{"formula": "CuRh₅", "sg": "P4/mmm", "xc": "DFT (r2SCAN)", "volume [Å³/atom]": 13.4}
{"formula": "SrSn2Se3", "sg": "P-3m1", "case": "neutral Sn vacancy, 24-atom cell, from the pure elements", "xc": "DFT-PBEsol", "formation energy [eV]": 1.48}
{"formula": "eta-carbide-type Cu₂Ti₄O", "case": "P_{O}, on 1 of 4 sublattice sites", "xc": "hybrid DFT (HSE06)", "substitution energy [eV]": 4.02}
{"formula": "CdS", "sg": "Cm", "case": "Se_{S} (site 4 of 6), on 1 of 24 sublattice sites", "xc": "hybrid DFT (HSE06)", "remark": "doubtful: it includes the strain energy of another functional's geometry", "substitution energy [eV]": 0.03}
{"formula": "rhombohedral double perovskite TaBiBa₂O₆", "case": "neutral Ta_{Ba}, 40-atom supercell, elemental reference states", "xc": "DFT-PBEsol", "remark": "doubtful", "formation energy [eV]": 4.73}
{"formula": "AlB2-type CrB₂", "sg": "P6/mmm", "case": "Ga_{Cr}, on 1 of 8 sublattice sites", "xc": "rMS-RPBEl", "density of states within about 0.4 eV of the Fermi level [states/eV per atom]": 0.361, "spin polarisation near the Fermi level [%]": 42.13, "net spin moment of the cell [μB]": 13.07, "largest spin moment on one atom [μB]": 2.048}
{"formula": "NiPt₅GeSi₂", "sg": "C2", "case": "neutral Si_{Ge}, calculated in a cell of 36 atoms", "xc": "r²SCAN+SOC", "density of states within about 0.4 eV of the Fermi level [states/eV per atom]": 0.322}
{"formula": "Ni₂TiHf₂", "sg": "Immm", "case": "(001) facet, slab thickness = 8.4 Å", "xc": "DFT-PBEsol", "theoretical band gap [eV]": 0.00}
{"formula": "Ti₂CaO₄", "sg": "Cmcm", "xc": "SevenNet-l3i5 (machine-learned potential)", "formation energy [eV/atom]": -2.97}
{"formula": "AlIr₂NbCa", "sg": "I4̄m2", "xc": "DFT (r2SCAN)", "volume [Å³/atom]": 19.3}
{"formula": "ordered Ta₀.₅Nb₀.₅Sn₂", "sg": "I4/mcm", "case": "As_{Sn}, on 1 of 16 sublattice sites", "xc": "DFT (r2SCAN)", "density of states within about 0.4 eV of the Fermi level [states/eV per atom]": 0.511}
{"formula": "MnBaO₃", "sg": "R3m", "case": "neutral V_{O} (site 1 of 3), 30-atom supercell, elemental reference states", "xc": "optPBE-vdW", "remark": "doubtful: it includes the strain energy of another functional's geometry", "formation energy [eV]": 3.68}